Computed values

crystal, system, method, remark, result
Al(CH3CH(CH2)CH3)3 adsorbed on Al-terminated RuAl(100) precovered with 13.6 O per nm², 1.61 nm² cell, RPBE//rev-vdW-DF2, the same calculation in rev-vdW-DF2 missed its lab check on clean surfaces; the surface itself rearranges; the layer rearranges into a lower form than its reference; an adsorbed state may be short-lived; the search may have missed a lower arrangement of the layer; may include a further rebuilding of the surface, adsorption energy E_ads (negative = bound) 0.28 eV
"SiMe3(NMe2) adsorbed on fluorinated hexagonal La2O3(0001), with 15.0 F per nm²", "coverage 0.83 per nm², intact", HSE06-D3//r²SCAN+rVV10, "not checked against measurements; one of several forms of this termination; the surface is metastable, as it has a lower form", adsorption energy (negative if bound) -1.30 eV